r2SCAN meta-GGA predicts that Li₃TbBi₂ (#164) has a calculated density of 7.28 g/cm3. r2SCAN meta-GGA gives ZrCuP (Pnma) a calculated density of 6.91 g/cm3, a signed distance to the hull of all other phases (positive above) of 141 meV per atom and an electronic density of states at the Fermi level N(EF) of 0.20 per eV per atom. r2SCAN meta-GGA predicts that Na₂PS₃ (#12) has a calculated density of 2.11 g/cm3, a signed distance to the hull of all other phases (positive above) of -51 meV per atom and an energy of cohesion of 3.41 eV atom⁻¹. r2SCAN+U gives NaV₂F₆ (#102) a calculated density of 3.57 g/cm3. r2SCAN meta-GGA predicts that TaIr₃ (#194) has a calculated density of 21.23 g/cm3, a signed distance to the hull of all other phases (positive above) of 14 meV per atom, an energy of cohesion of 8.07 eV atom⁻¹ and an electronic density of states at the Fermi level N(EF) of 0.32 per eV per atom. In experiments on TaIr3 (Pm-3m), the density is 20.6 g/cm³ (approximate). r2SCAN meta-GGA gives K2CrCl4 (I4/mmm) a calculated density of 2.38 g/cm3 and an energy of cohesion of 3.38 eV atom⁻¹. r2SCAN+rVV10 predicts that Cs₃Zn₄Sb₅O₁₈ (#155) has a calculated density of 4.97 g/cm3, a signed distance to the hull of all other phases (positive above) of 48 meV per atom and an energy of cohesion of 4.17 eV atom⁻¹. r2SCAN meta-GGA gives Tl₃Cu₈S₇ (#25) a calculated density of 6.64 g/cm3, a signed distance to the hull of all other phases (positive above) of 18 meV per atom, an energy of cohesion of 3.54 eV atom⁻¹ and an electronic density of states at the Fermi level N(EF) of 0.55 per eV per atom.